[DFT-r2SCAN] BiPaO4 (R-3m), (10-11) surface: surface energy per unit area = 0.78 J m-2
[DFT-r2SCAN] Th2COTe (I-4m2), (001) surface: surface energy per unit area = 0.69 J m-2
[DFT-r2SCAN] ilmenite-type MgSiO3, (0001)-oriented surface: surface energy per unit area = 1.22 J m-2
[DFT-r2SCAN] cubic Ti2C, (311)-oriented surface: surface energy per unit area = 2.63 J m-2
[DFT-r2SCAN] magnesium vanadium oxide MgVO2 (R-3m), (10-17)-oriented surface (remark: may be polar): surface energy per unit area = 1.70 J m-2
[DFT-r2SCAN] Cu2TaIr3S8 (I-42m), (100) surface: surface energy per unit area = 0.90 J m-2
[DFT-r2SCAN] tungsten iron boride WFeB (Pnma), (013)-oriented surface: surface energy per unit area = 3.40 J m-2
[DFT-r2SCAN] BaSrRe2O6 (Fm-3m), (110) surface (remark: may be polar): surface energy per unit area = 1.81 J m-2
[DFT-r2SCAN] BaKr2F6 (C2/m), (001)-oriented surface: surface energy per unit area = 0.04 J m-2
[DFT-r2SCAN] cadmium zinc sulfide CdZn2S3 (Cc), (22-1)-oriented surface (remark: may be polar): surface energy per unit area = 0.68 J m-2
[DFT-PBEsol] ZrTi3Mn8 intermetallic (P3m1), (10-10)-oriented surface, without spin polarization: surface energy per unit area = 2.96 J m-2
[DFT-r2SCAN] LaTh3Cr8Si8 (P4/mmm), (113) surface: surface energy per unit area = 1.58 J m-2
[DFT-PBEsol] Na2In3Bi3 (P3m1), (01-13) surface: surface energy per unit area = 0.37 J m-2
[DFT-r2SCAN] Be8MgC3N2 (P-3m1), (01-12)-oriented surface: surface energy per unit area = 1.37 J m-2
[DFT-r2SCAN] Sr3C4Te (Immm), (130)-oriented surface: surface energy per unit area = 0.34 J m-2
[DFT-r2SCAN] CoPd intermetallic (Cmcm), (010)-oriented surface: surface energy per unit area = 1.64 J m-2
[DFT-r2SCAN] zirconium vanadium chromium arsenide Zr4V3CrAs4 (Pmmm), (110)-oriented surface: surface energy per unit area = 1.56 J m-2
[DFT-PBEsol] Ti5Ni8Ga3 intermetallic (Pm-3m), (211)-oriented surface, without spin polarization: surface energy per unit area = 2.12 J m-2
[DFT-r2SCAN] Ti3V2Os3 intermetallic (R-3m), (12-32)-oriented surface: surface energy per unit area = 3.18 J m-2
[DFT-PBEsol] Cr2GeC (P6_3/mmc), (0001)-oriented surface, without spin polarization: surface energy per unit area = 2.13 J m-2
[DFT-r2SCAN] Ti5MnSb3 (P63/mcm), (0001) surface: surface energy per unit area = 1.19 J m-2
[DFT-r2SCAN] yttrium cobalt carbide YCoC2 (Amm2), (111)-oriented surface, without spin polarization: surface energy per unit area = 1.65 J m-2
[DFT-r2SCAN] SiPN3 (Cc), (010)-oriented surface: surface energy per unit area = 1.68 J m-2
[DFT-r2SCAN] Cr2TeSe (P-6m2), (10-12) surface: surface energy per unit area = 0.50 J m-2